According to HSE06+D3(BJ), a freestanding sheet of NiV2Se6 (C2/m, #12) (2L) has an electron work function of 5.28 eV.
According to PET-OMat-S (machine-learned potential), the point defect Si_Fe^0 (site 1 of 4) in Fe15Si (Pm-3m, #221) (supercell of 32 atoms, under iron-rich conditions) has an energy of formation of 0.09 eV.
At the HSE12+SOC level, Lu3In5 (Cmmm, #65) shows a mean atomic volume of 24.6 Å³/atom.
According to SCAN+rVV10, the point defect Bi_Se (site 1 of 2) in SnGe4Se2Te3 (R3m, #160) (1 of 8 replaced) (remark: doubtful: it includes the strain energy of another functional's geometry) has an energy of substitution of 1.01 eV.
According to HISS, the (11-20) surface plane of KIrF6 (potassium hexafluoroiridate(V)) (R-3m, #166) (t_film = 11.4 Å) has a magnetization M of 0.25 Bohr magnetons per atom.
According to HSE06 hybrid DFT, the point defect Ba_K in KAs2 (C2/m, #12) (1 of 12 replaced) (remark: doubtful: it includes the strain energy of another functional's geometry) has an energy of substitution of -0.19 eV.
At the BEEF-vdW level, the (010) surface plane of Cu2SiSeTe2 (Cmc2_1, #36) (t_film = 7.0 Å) (remark: doubtful: it includes the strain energy of another functional's geometry) shows a γ_surf of 0.19 J m⁻².
According to DFT-LDA, the (100) surface plane of BaFe2Si2 (I4/mmm, #139) (t_film = 8.1 Å) has an electron work function of 3.19 eV.
At the r2SCAN meta-GGA level, the point defect Ga_In^0 in InGa2AlP4 (I-4, #82) (vs. pure elements, 40 atoms/cell) shows an energy of formation of -0.29 eV.
According to MS0, the point defect Cu_i^0 in Na2CdSnCl6 (R3, #146) (vs. pure elements, 30 atoms/cell) (remark: doubtful: it includes the strain energy of another functional's geometry) has an energy of formation of 2.21 eV.
At the DFT-LDA level, the (010) surface of Ca3Mg2In3 (Immm) (12.3 Å film) (remark: doubtful: it includes the strain energy of another functional's geometry) shows a γ_surf of 0.85 J m⁻².
At the DFT (PBEsol) level, Ba2SiTe4 (P2_1/m, #11) shows a G_VRH of 10.82 GPa, a polycrystalline Young's modulus (Hill) of 28.45 GPa, a ν (Hill average) of 0.314, a polycrystalline longitudinal sound velocity of 2.724 km s⁻¹, a transverse wave speed cT in a polycrystalline solid of 1.418 km s⁻¹ and a θD from elastic constants of 143.3 K.